Si5 Tl6 (space group R-3c, rhombohedral) was studied in PET-MAD-S 1.6 (machine-learned potential), where its enthalpy of formation equals 0.54 eV atom⁻¹.
Ge3 Ni1 Pd2 Ti3 (space group Amm2, orthorhombic) was studied in PBEsol, where its enthalpy of formation equals -0.74 eV atom⁻¹.
Within PET-OMAD-S (machine-learned potential), Al3 Ga1 (space group Pm-3m, cubic) is found to have an enthalpy of formation of 0.01 eV atom⁻¹.
Within PBEsol, Cu1 La2 N2 (space group I4/mmm, tetragonal) is found to have an enthalpy of formation of -1.09 eV atom⁻¹.
Within SG4, Ag5 Cu1 (space group Pmmm, orthorhombic) is found to have an enthalpy of formation of 0.05 eV atom⁻¹.
Within r2SCAN, Al2 Au2 Y1 (space group I4/mmm, tetragonal) is found to have an enthalpy of formation of -0.79 eV atom⁻¹.
Al1 B1 S4 Zn1 (space group I-4, tetragonal) was studied in RPA@r2SCAN, where its enthalpy of formation equals -1.04 eV atom⁻¹.
Within LDA, Cl3 Li1 (space group R-3m, rhombohedral) is found to have an enthalpy of formation of -1.12 eV atom⁻¹.
Al2 B1 In2 N5 (space group R3m, rhombohedral) was studied in r2SCAN, where its enthalpy of formation equals -0.55 eV atom⁻¹.
Within MACE-MPA-0 (machine-learned potential), Ag2 Ga1 Sn1 (space group P4/mmm, tetragonal) is found to have an enthalpy of formation of 0.04 eV atom⁻¹.
Pt6GaGe (space group I-42m) was studied in MACE-MPA-0 (machine-learned potential), where its enthalpy of formation equals -0.40 eV atom⁻¹.
Within LDA, Cd2 Mg1 S3 (space group Imm2, orthorhombic) is found to have an enthalpy of formation of -0.93 eV atom⁻¹.
Within r2SCAN+rVV10, Y2Pd4AlGa3 (space group Amm2) is found to have an enthalpy of formation of -0.84 eV atom⁻¹.
Within rVV10, Ga1 In3 Te4 (space group R3m, rhombohedral) is found to have an enthalpy of formation of -0.29 eV atom⁻¹.
Within WC, C6 Nb5 Zr1 (space group P4/mmm, tetragonal) (remark: doubtful: it includes the strain energy of another functional's geometry) is found to have an enthalpy of formation of -0.71 eV atom⁻¹.
Within r2SCAN, Ir2CuZn4 (space group Cmmm) is found to have an enthalpy of formation of -0.27 eV atom⁻¹.